tetragonal Ru₄TiGe₃ in I4/mmm, Sc_Ti, 1-in-4 replacement by vdW-DF3-opt2 => substitution energy -0.06 eV
orthorhombic SnGeTe₂ in Cmcm by HISS => density of states within about 0.4 eV of the Fermi level 0.151 states/eV per atom